DFT results

| compound | space group | functional | remark | density of states within about 0.2 eV of the Fermi level [states/eV per atom] |
|---|---|---|---|---|
| simple cubic antimony | - | DFT (LDA) | doubtful | 0.482 |
| Ti2Ir3Pt3B2 | P4mm | r2SCAN+SOC | - | 0.462 |